{"compound": "monoclinic Sr2GaGeAs", "space_group": "P2_1/m", "method": "r2SCAN+rVV10", "magnitude of the Ge quadrupole coupling constant [MHz]": 14.6, "maximum germanium nuclear quadrupole resonance (NQR) frequency [MHz]": 2.23, "electric field gradient Vzz at As [×10²¹ V/m²]": -13.2, "ηQ(As)": 0.91, "magnitude of the As quadrupole coupling constant [MHz]": 99.4, "maximum arsenic nuclear quadrupole resonance (NQR) frequency [MHz]": 56.2}
{"compound": "tetragonal CdCrPa2O8", "space_group": "I-4", "method": "r2SCAN meta-GGA", "depth of the opposite-spin VBM below the overall VBM [eV]": 1.31, "conduction band edge splitting ΔEc between spin channels [eV]": 0.41}
{"compound": "tetragonal ScZr2ZnN", "space_group": "P4/mmm", "method": "r2SCAN meta-GGA", "formation enthalpy [eV/atom]": -1.0}
{"compound": "monoclinic MgAl4O7", "space_group": "C2/c", "method": "GW (G0W0@r2SCAN)", "calculated energy band gap [eV]": 7.8}
{"compound": "hexagonal Mg6HgPb2", "space_group": "P-62m", "method": "r2SCAN meta-GGA", "V/N [Å³/atom]": 23}
{"compound": "orthorhombic Rh3CuB2", "space_group": "Ibam", "method": "r2SCAN meta-GGA", "volume-normalised absorption cross-section of a small spherical particle in water over 400–700 nm [μm²/μm³]": 17, "volume-normalised absorption cross-section of a small spherical particle in water over 700–1350 nm [μm²/μm³]": 5.1}
{"compound": "C7H11ClN2OS", "space_group": "C2", "method": "r2SCAN + spin-orbit coupling", "SOC-induced valence-band spin splitting [meV]": 0.00, "spin-splitting energy ΔE (CB) [meV]": 0.00}
{"compound": "hexagonal Ti6CuSe2", "space_group": "P-62m", "method": "r2SCAN meta-GGA", "spectral reflectance R(λ) at 450 nm [%]": 50, "spectral reflectance R(λ) at 550 nm [%]": 54, "spectral reflectance R(λ) at 633 nm [%]": 58, "spectral reflectance R(λ) at 650 nm [%]": 58}
{"compound": "Cs2SrInSb2", "space_group": "Ibam", "method": "r2SCAN+rVV10", "volume-normalised absorption cross-section of a small spherical particle in water over 400–700 nm [μm²/μm³]": 11, "volume-normalised absorption cross-section of a small spherical particle in water over 700–1350 nm [μm²/μm³]": 4.6}
{"compound": "orthorhombic Pr2SiO4Te", "method": "r2SCAN meta-GGA", "energy separation between the two highest valence bands [eV]": 0.00}
{"compound": "Li4FeNbPo2O12", "space_group": "P1", "method": "r2SCAN meta-GGA", "shortest Fe–O bond length [Å]": 1.92, "shortest Li–O bond length [Å]": 1.92, "shortest Nb–O bond length [Å]": 1.92, "shortest Po–O bond length [Å]": 2.02}
{"compound": "trigonal Cs3Ag2CoCl9", "space_group": "P-3m1", "method": "r2SCAN+U+rVV10", "formation enthalpy [eV/atom]": -1.4}
{"compound": "orthorhombic Ti6NiZn5", "space_group": "Immm", "method": "r2SCAN meta-GGA", "density of states at the Fermi level [per eV per atom]": 0.53}
{"compound": "monoclinic BaCuRuF7", "space_group": "Cc", "method": "HSE06 hybrid DFT", "max abs(m) in Cu atomic spheres [Bohr magnetons]": 0.81, "max abs(m) in Ru atomic spheres [Bohr magnetons]": 0.64}
{"compound": "monoclinic YScC", "space_group": "C2/m", "method": "r2SCAN+rVV10", "stiffness coefficient c11 [GPa]": 113, "stiffness coefficient c12 [GPa]": 27.2, "stiffness coefficient c13 [GPa]": 31.2, "stiffness coefficient c22 [GPa]": 180, "stiffness coefficient c23 [GPa]": 53.8, "stiffness coefficient c33 [GPa]": 164}
{"compound": "orthorhombic BaIrSn2", "space_group": "Cmcm", "method": "r2SCAN meta-GGA", "formation enthalpy [eV/atom]": -0.6}
{"compound": "La2NiO4", "space_group": "P42/ncm", "method": "r2SCAN+U shifted to the HSE06 gap", "ordinary-ray index of refraction at a wavelength of 589 nm": 2.17, "nc(589 nm)": 2.23}
{"compound": "BaMn2AsP", "space_group": "I4mm", "method": "r2SCAN meta-GGA", "bulk modulus B [GPa]": 52}
{"compound": "trigonal Ca2RhC2", "space_group": "P-3m1", "method": "r2SCAN meta-GGA", "average volume of calcium atoms by Bader partitioning [Å^3]": 14.7, "average volume of rhodium atoms by Bader partitioning [Å^3]": 29.3, "average volume of carbon atoms by Bader partitioning [Å^3]": 16.3}
{"compound": "tetragonal LaTiMnGe2", "space_group": "I-4m2", "method": "r2SCAN meta-GGA", "remark": "metallic, and in good metals electrons carry most of the heat", "bulk-to-shear modulus ratio": 1.55, "speed of longitudinal sound waves [km s⁻¹]": 5.01, "shear wave velocity [km s⁻¹]": 2.95, "mean sound speed [km s⁻¹]": 3.27, "Debye temperature θD [K]": 357, "glass limit of κ_lat [W/(m K)]": 0.82}
{"compound": "Pd6Au3Ga", "space_group": "P21/m", "method": "r2SCAN meta-GGA", "Drude plasma energy ħΩ_p [eV]": 4.14, "root-mean-square Fermi velocity [×10⁵ m/s]": 4.25, "ρλ [×10⁻¹⁶ Ω m²]": 14.6, "smallest principal plasma frequency [eV]": 3.86, "largest intraband plasma frequency [eV]": 4.46, "ρ0λ along the best axis [×10⁻¹⁶ Ω m²]": 13.2}
{"compound": "trigonal Ag4ZnIn7", "space_group": "P-3m1", "method": "r2SCAN meta-GGA", "Drude plasma energy ħΩ_p [eV]": 7.21, "root-mean-square Fermi velocity [×10⁵ m/s]": 11.4, "ρλ [×10⁻¹⁶ Ω m²]": 11.3, "smallest principal plasma frequency [eV]": 5.79, "largest intraband plasma frequency [eV]": 7.83, "ρ0λ along the best axis [×10⁻¹⁶ Ω m²]": 9.76}
{"compound": "orthorhombic BaCrS3", "space_group": "Pnma", "method": "r2SCAN meta-GGA", "number of electrons in occupied 5p states per Ba atom": 6.0, "EF-referenced center of mass of the occupied Ba 5p partial DOS [eV]": -12.57, "number of electrons in occupied 3d states per Cr atom": 4.8, "EF-referenced center of mass of the occupied Cr 3d partial DOS [eV]": -2.48, "number of electrons in occupied 3p states per S atom": 4.8, "EF-referenced center of mass of the occupied S 3p partial DOS [eV]": -2.56}
{"compound": "tetragonal NbAg4Zn5", "space_group": "P4/mmm", "method": "r2SCAN meta-GGA", "formation enthalpy [eV/atom]": -0.1}